Calculated properties

With r²SCAN, we obtain for Mg2Pt4CuSi3 in P-4m2 a calculated band gap with spin-orbit coupling of 0.00 eV.
Calculations on BaCaPtGa in Amm2 with r²SCAN yield a calculated band gap with spin-orbit coupling of 0.00 eV.
With r²SCAN, we obtain for BaSrBiO4 in I4mm a calculated band gap with spin-orbit coupling of 0.00 eV.
Calculations on Ba3Ga4Sn4 in Immm with r²SCAN yield a calculated band gap with spin-orbit coupling of 0.00 eV.